With r2SCAN on HSE06 geometries, we obtain for the niobium–silicon complex (NbZr–SiZr) in baddeleyite (zirconium oxide) (charge -1, spin 1, about C1 symmetry, nucleus: O with 1 Si at 1.69 Å, 1 Zr at 2.16 Å and 1 Nb at 2.26 Å, 2.26 Å from the atom with the most spin) (remark: in a test radical the isotropic part was over 25% off the all-electron value) an isotropic ¹⁷O HFCC of -1.91 MHz and a ¹⁷O anisotropic HFCC A_aniso (A∥ = A_iso + 2A_aniso) of -1.77 MHz. With DD-PBE0 on HSE06 geometries, we obtain for Mg on Hf's site next to Ti on Hf's site in HfO2 (Pca21) (charge -1, spin 1/2, about C1 symmetry, nucleus: O with 3 Hf at 2.03 to 2.22 Å, 2.58 Å from the atom with the most spin) (remark: this charge is never the stable one; the electron may be partly the host's own) an isotropic ¹⁷O HFCC of -12.9 MHz, a ¹⁷O anisotropic HFCC A_aniso (A∥ = A_iso + 2A_aniso) of -13.2 MHz, a ¹⁷O quadrupole coupling constant of 2.02 MHz and an atomic spin population (Voronoi partitioning) of 0.075 electrons.